DFT results

## Mg<sub>5</sub>Sn<sub>3</sub>Ge<sub>2</sub>P<sub>10</sub> [Pna2<sub>1</sub>]
r2SCAN results
shear modulus: 31 GPa
Young's modulus: 80 GPa